- monoclinic CoZrNbSi<sub>2</sub> in C2/m, monoclinic: PET-OMat-S (machine-learned potential) volume 15 Å³ per atom
- monoclinic Sn<sub>8</sub>Au<sub>2</sub>Pd<sub>3</sub>Cu in Pm, monoclinic: DFT-HSE06 volume 22 Å³ per atom